Calculated properties

adsorbed CH3Cl on Al/Ru-terminated RuAl(110) by detailed balance with unit sticking on r2SCAN+rVV10//rev-vdW-DF2 (remark: the same calculation in rev-vdW-DF2 missed its lab check on binding energies; the slab's lower magnetic state isn't used) -> log10(k_d/s⁻¹) for desorption at 200 °C 7.3, log10(k_d/s⁻¹) for desorption at 300 °C 8.6, log10(k_d/s⁻¹) for desorption at 400 °C 9.4
CH3F adsorbed on Al-terminated NiAl(100) by detailed balance with unit sticking on rev-vdW-DF2 (remark: this method missed its lab check on binding energies) -> log10(k_d/s⁻¹) for desorption at 200 °C 11.2, log10(k_d/s⁻¹) for desorption at 300 °C 11.7, log10(k_d/s⁻¹) for desorption at 400 °C 12.1
adsorbed CuI on θ-CuAl2(101) with mixed Al/Cu termination by detailed balance with unit sticking on r2SCAN+rVV10//rev-vdW-DF2 (remark: the same calculation in rev-vdW-DF2 missed its lab check on binding energies) -> log10(k_d/s⁻¹) for desorption at 200 °C -24.3, log10(k_d/s⁻¹) for desorption at 300 °C -17.3, log10(k_d/s⁻¹) for desorption at 400 °C -12.5
CH3C(CH2)NH2 adsorbate on Al/Cu-terminated η2-CuAl(001) slab (axes b < c < a) by detailed balance with unit sticking on rev-vdW-DF2 (remark: this method missed its lab check on binding energies) -> log10(k_d/s⁻¹) for desorption at 200 °C -1.7, log10(k_d/s⁻¹) for desorption at 300 °C 1.9, log10(k_d/s⁻¹) for desorption at 400 °C 4.4